Calculated properties

tetragonal Ba2Au3InGa4 (P-4m2, no. 115) | r2SCAN | imaginary part of the interband dielectric function at 0.5 eV 62 | imaginary part of the interband dielectric function at 0.75 eV 33 | imaginary part of the interband dielectric function at 1 eV 24 | imaginary part of the interband dielectric function at 1.25 eV 24 | imaginary part of the interband dielectric function at 1.5 eV 21 | imaginary part of the interband dielectric function at 2 eV 21
tetragonal KNaSeO4 (I-4, no. 82) | r2SCAN | volume per atom 20.4 Å3/atom
tetragonal Sc2TiZn3 (P4/mmm, no. 123) | r2SCAN | ΔE_f -0.34 eV per atom
tetragonal iron oxyfluoride (FeOF) (I41/a, no. 88) | r2SCAN+U | Fe 3d orbital occupancy per atom 5.6 | occupied Fe 3d band centre relative to the VBM -5.37 eV | O 2p orbital occupancy per atom 5.1 | occupied O 2p band centre relative to the VBM -2.35 eV | F 2p orbital occupancy per atom 5.7 | occupied F 2p band centre relative to the VBM -4.17 eV